Calculated properties

Compound & Space group & Case & Functional & Remark & Formation energy [eV] \\
\hline
Ti2Cr2CN3 & R-3m & neutral Cr vacancy, 32-atom cell, from the pure elements & HSE06 & doubtful: it includes the strain energy of another functional's geometry & 2.66 \\
ZrTi$_{3}$V$_{2}$Si$_{6}$ & #6 & neutral titanium monovacancy (next to 8 Si, 2 Ti and 2 V), 24-atom supercell, referenced to the pure elements & HSE06 & doubtful: it includes the strain energy of another functional's geometry & 2.29 \\